| compound | symmetry | functional | remark | energy of formation [eV per atom] |
|---|---|---|---|---|
| Pt₂Ag | I4/mmm, tetragonal | RPA@PBEsol | doubtful: it includes the strain energy of another functional's geometry | 0.0 |
| Hf3Sn | Pm-3n | PET-OMat-S (machine-learned potential) | - | -0.2 |
| Sc₅MnPd₄ | P4/mmm, tetragonal | SevenNet-l3i5 (machine-learned potential) | - | -0.7 |
| NiCo2Sn2 | Pmma | WC | doubtful: it includes the strain energy of another functional's geometry | -0.2 |
| TcCuF₆ | R3̄, rhombohedral | SCAN+rVV10 | doubtful: it includes the strain energy of another functional's geometry | -2.0 |
| LiCu₈ | I4/mmm, tetragonal | r2SCAN meta-GGA | - | 0.0 |
| Al₃AsS₃ | Cm, monoclinic | DFT-LDA | doubtful: it includes the strain energy of another functional's geometry | -0.9 |
| YMnRh₂ | P4/mmm, tetragonal | DFT (PBEsol) | - | -0.4 |
| C₅H₅ClIN | P2₁/m, monoclinic | r2SCAN+D3(BJ)-ATM | - | -0.2 |
| ordered InTe₀.₅Se₀.₅ | Fmmm, orthorhombic | vdW-DF-cx | - | -0.4 |
| Fe₃CoPdNi | P4mm, tetragonal | DFT (PBEsol) | - | 0.1 |
| CsKNa₂Cd₄P₄ | I4mm, tetragonal | PET-OMAD-S (machine-learned potential) | - | -0.3 |
| KAgGe₂H₆ | Pm, monoclinic | DFT-LDA | doubtful: it relaxed to a cell whose proportions differ from the given one's by over 8% | 0.0 |
| C₁₄H₁₀N₂ | P2₁/c, monoclinic | mBEEF | doubtful: it includes the strain energy of another functional's geometry | 0.0 |
| CdTiGa2 | P4/mmm | PET-MAD-S 1.6 (machine-learned potential) | - | -0.2 |
| Nb₂RuIrO₈ | Imm2, orthorhombic | MACE-MPA-0 (machine-learned potential) | - | -1.9 |
| Ga₂AlN₂P | P3m1, trigonal | HSE06 hybrid DFT | doubtful: it includes the strain energy of another functional's geometry | -0.5 |
| RuCo₂NiGe₄ | Pm, monoclinic | MACE-MPA-0 (machine-learned potential) | - | -0.2 |
| Co₁₂PdRu₃ | P6̄m2, hexagonal | MACE-MPA-0 (machine-learned potential) | - | 0.1 |
| ZrTeHI | R3m, rhombohedral | rVV10 | - | -0.9 |
| Zr₂Ti₂C₃ | C2/m, monoclinic | DFT-LDA | doubtful: it includes the strain energy of another functional's geometry | -0.9 |
| V12Mo2SiGe | Fm-3 | vdW-DF2 | - | -0.1 |
| Hf₃GeN | Cmcm, orthorhombic | DFT (PBEsol) | - | -1.3 |
| Hg₃PdGa₂Al₃ | P6̄2m, hexagonal | r2SCAN meta-GGA | - | 0.0 |